Calculated properties

## (0001) surface of β-Si3N4 bearing 6.0 NH2 and 6.0 NH per nm², after 6.0 NH2 per nm² were replaced by Br, removal of one surface atom as SiBr4(g), 1.50 nm² cell
rev-vdW-DF2//r²SCAN+rVV10 results
remark: not checked against measurements; an upper bound
energy cost of removal at the easiest site found, with any ligands abstracted from the surface: 7.60 eV

## Mo (No. 229), one helium atom captured by a single vacancy, He next to 14 Mo
DFT (r2SCAN) results
smallest ħω of the three localized He modes in a rigid host lattice: 50 meV
second-lowest of the three local vibrational mode energies of He (host atoms fixed): 50 meV
ħω_max of the three He modes (fixed host): 50 meV